1. Ga3 Rh1 (Cmcm, orthorhombic), r2SCAN cell and atomic positions, with b > c > a: HSE06 + Boltzmann transport with a constant mean free path (remark: the same calculation in r2SCAN missed its lab check) apparent carrier density from the size of the mean Hall coefficient at 295 K 3.37 ×10²² cm⁻³, Hall mobility at 295 K per nm of mean free path 1.16 cm²/(V s)